With DFT (PBEsol), we obtain for Sr2CuO2Br (No. 166) a G_VRH of 19.47 GPa, an E_Hill of 52.09 GPa, a c11 of 85.62 GPa, a c12 of 43.92 GPa and a c13 of 34.55 GPa.
With DFT (PBEsol), we obtain for ordered Cd0.2Mg0.8S0.8Se0.2 (No. 119) a G_VRH of 17.24 GPa, an E_Hill of 46.92 GPa, a c11 of 85.95 GPa, a c12 of 33.72 GPa and a c13 of 49.72 GPa.
With MACE-MPA-0 (machine-learned potential), we obtain for ordered CsZnAs0.25P0.75 (No. 44) a G_VRH of 22.69 GPa, an E_Hill of 55.09 GPa, a largest normal-mode wavenumber at the simulation cell's Brillouin-zone center of 289.1 1/cm, a formation energy referenced to the P63/mmc phases of CsZnP and CsZnAs of 3.451 meV per atom, a Poisson's ratio (Hill) of 0.214 and a longitudinal wave velocity of the polycrystalline aggregate of 3.768 km s⁻¹.
Calculations on NaGaP2Se3S3 (No. 1) with PET-OMat-S+D3(BJ) (machine-learned potential) yield a G_VRH of 14.13 GPa, an E_Hill of 35.86 GPa and a Poisson's ratio (Hill) of 0.269.
With PET-MAD-S 1.6 (machine-learned potential), we obtain for MgAu2ZnAl (P3m1) a G_VRH of 34.23 GPa, an E_Hill of 91.59 GPa, a c11 of 142.0 GPa, a c12 of 55.86 GPa, a c13 of 62.20 GPa and a c33 of 220.7 GPa.
Calculations on CoNbVO6 (No. 1) with SevenNet-l3i5 (machine-learned potential) yield a G_VRH of 34.17 GPa, an E_Hill of 90.22 GPa, a Poisson's ratio (Hill) of 0.320, a longitudinal wave velocity of the polycrystalline aggregate of 5.356 km s⁻¹, a v_t (polycrystal) of 2.754 km s⁻¹ and a Θ_D (elastic) of 398.5 K.
Calculations on ScZrO (No. 129) with SevenNet-0 (machine-learned potential) yield a G_VRH of 31.37 GPa, an E_Hill of 86.99 GPa, a c11 of 154.3 GPa, a c12 of 118.3 GPa, a c13 of 117.4 GPa and a c33 of 138.2 GPa.
Calculations on CsNaZnS2 (No. 15) with SevenNet-0 (machine-learned potential) (remark: doubtful: the cell is unstable against strain in DFT) yield a G_VRH of 9.46 GPa, an E_Hill of 25.64 GPa, a Poisson's ratio (Hill) of 0.355, a longitudinal wave velocity of the polycrystalline aggregate of 3.471 km s⁻¹, a v_t (polycrystal) of 1.645 km s⁻¹ and a Θ_D (elastic) of 183.4 K.
Calculations on Ge2ScSbSe5 (No. 160) with rVV10 yield a G_VRH of 15.46 GPa, an E_Hill of 40.24 GPa, a c11 of 71.06 GPa, a c12 of 29.37 GPa, a c13 of 21.46 GPa and a c33 of 37.08 GPa.
Calculations on ordered In0.2Al0.8Sb (No. 119) with MACE-MPA-0 (machine-learned potential) yield a G_VRH of 23.38 GPa, an E_Hill of 60.70 GPa, a c11 of 86.55 GPa, a c12 of 23.34 GPa, a c13 of 39.91 GPa and a c33 of 71.92 GPa.
With PET-OMat-S (machine-learned potential), we obtain for ordered Ba1.5Sr0.5N2Br (No. 1) a G_VRH of 18.37 GPa, an E_Hill of 46.68 GPa, a Poisson's ratio (Hill) of 0.270, a longitudinal wave velocity of the polycrystalline aggregate of 3.499 km s⁻¹, a v_t (polycrystal) of 1.963 km s⁻¹ and a Θ_D (elastic) of 222.7 K.
With PET-OMAD-S (machine-learned potential), we obtain for LaRhSn3 (No. 107) a G_VRH of 11.77 GPa, an E_Hill of 33.69 GPa, a c11 of 111.5 GPa, a c12 of 66.55 GPa, a c13 of 62.74 GPa and a c33 of 121.6 GPa.
With PET-MAD-S 1.6 (machine-learned potential), we obtain for In2AlP2As (P-3m1) a G_VRH of 43.50 GPa, an E_Hill of 110.8 GPa, a c11 of 139.3 GPa, a c12 of 54.74 GPa, a c13 of 54.09 GPa and a c33 of 130.0 GPa.
With CHGNet 0.3.0+D3(BJ) (machine-learned potential), we obtain for BaPbWO6 (P312) a G_VRH of 29.62 GPa, an E_Hill of 79.00 GPa, a c11 of 156.4 GPa, a c12 of 77.40 GPa, a c13 of 55.36 GPa and a c33 of 79.45 GPa.
With PET-MAD-S 1.6 (machine-learned potential), we obtain for ordered Ba0.5Ca0.5AuZn (No. 164) a G_VRH of 16.19 GPa, an E_Hill of 43.49 GPa, a c11 of 84.26 GPa, a c12 of 43.86 GPa, a c13 of 37.80 GPa and a c33 of 42.87 GPa.
Calculations on Ba3GeO5 (No. 215) with DFT (PBEsol) yield a G_VRH of 24.69 GPa, an E_Hill of 67.04 GPa, a c11 of 102.0 GPa, a c12 of 66.61 GPa and a c44 of 30.86 GPa.
Calculations on KGeSb (No. 156) with DFT (PBEsol) yield a G_VRH of 16.69 GPa, an E_Hill of 41.97 GPa, a c11 of 64.68 GPa, a c12 of 16.93 GPa, a c13 of 17.02 GPa and a c33 of 36.81 GPa.
With PET-OMAD-S+D3(BJ) (machine-learned potential), we obtain for RbKO (No. 131) a G_VRH of 8.28 GPa, an E_Hill of 22.83 GPa, a c11 of 44.24 GPa, a c12 of 33.77 GPa, a c13 of 14.15 GPa and a c33 of 69.59 GPa.
Calculations on Ga4P2AsSb (P3m1) with SG4 yield a G_VRH of 37.17 GPa, an E_Hill of 94.64 GPa, a c11 of 120.4 GPa, a c12 of 50.23 GPa, a c13 of 33.15 GPa and a c33 of 152.2 GPa.
Calculations on ordered Zn0.25Cd0.75O2 (No. 148) with MACE-MPA-0 (machine-learned potential) yield a G_VRH of 36.45 GPa, an E_Hill of 99.30 GPa, a largest normal-mode wavenumber at the simulation cell's Brillouin-zone center of 758.0 1/cm, a formation energy referenced to the Pa-3 phases of ZnO2 and CdO2 of 15.99 meV per atom, a Poisson's ratio (Hill) of 0.362 and a longitudinal wave velocity of the polycrystalline aggregate of 5.299 km s⁻¹.
With DFT (PBEsol), we obtain for Na2PbGeTe4 (No. 121) a G_VRH of 3.85 GPa, an E_Hill of 10.96 GPa, a largest normal-mode wavenumber at the simulation cell's Brillouin-zone center of 212.6 1/cm, a Poisson's ratio (Hill) of 0.423, a longitudinal wave velocity of the polycrystalline aggregate of 2.229 km s⁻¹ and a v_t (polycrystal) of 0.812 km s⁻¹.
With PET-OMat-S (machine-learned potential), we obtain for Mg2IrAl3 (No. 194) a G_VRH of 45.18 GPa, an E_Hill of 117.9 GPa, a c11 of 147.8 GPa, a c12 of 75.32 GPa, a c13 of 67.85 GPa and a c33 of 189.8 GPa.
With SevenNet-l3i5 (machine-learned potential), we obtain for AlGa3GeO8 (Cm) a G_VRH of 76.93 GPa, an E_Hill of 197.7 GPa, a largest normal-mode wavenumber at the simulation cell's Brillouin-zone center of 777.3 1/cm, a formation energy referenced to the C2/m phases of Ga4GeO8 and Al4GeO8 of 0.227 meV per atom, a Poisson's ratio (Hill) of 0.285 and a longitudinal wave velocity of the polycrystalline aggregate of 7.095 km s⁻¹.
With SevenNet-l3i5 (machine-learned potential), we obtain for InAsS3Se (P1) a G_VRH of 7.76 GPa, an E_Hill of 19.22 GPa, a Poisson's ratio (Hill) of 0.238, a longitudinal wave velocity of the polycrystalline aggregate of 2.539 km s⁻¹, a v_t (polycrystal) of 1.489 km s⁻¹ and a Θ_D (elastic) of 160.3 K.